Computed values

[DD-RSH-CAM] TaZn2N3 (Cmc21), zinc on the nitrogen site (Zn_N), Wyckoff position 4a (0, 0.35, 0.86) (remark: further charges may be stable): transition level above valence band (+3/+2) = 1.81 eV, transition level below conduction band (+3/+2) = 2.23 eV, transition level above valence band (+2/+1) = 2.21 eV, transition level below conduction band (+2/+1) = 1.83 eV, transition level above valence band (+1/0) = 2.94 eV, transition level below conduction band (+1/0) = 1.11 eV
[DFT (r2SCAN)] ReGdB4 (Pbam), (100) face, top layer B (out of GdReB2), then B, GdReB (out of GdReB2) and B: outer atoms move out from slab middle (B) = -0.33 Å
[r2SCAN with HSE06 band edges] ScInB2O6 (R-3), oxygen vacancy defect (v_O), under the most favorable growth conditions for the defect: formation energy with Fermi level in mid gap = 2.75 eV
[hybrid DFT (HSE06)] ZrHfO4 (Pc), aluminum on the zirconium site adjacent to tantalum on the hafnium site (Al_Zr–Ta_Hf), ordered alloy (remark: the host may rearrange around Al_Zr–Ta_Hf(+2); the host may rearrange around Al_Zr(+1)): binding energy (positive if they attract) (Al_Zr(+1) + Ta_Hf(+1) → Al_Zr–Ta_Hf(+2)) = 0.10 eV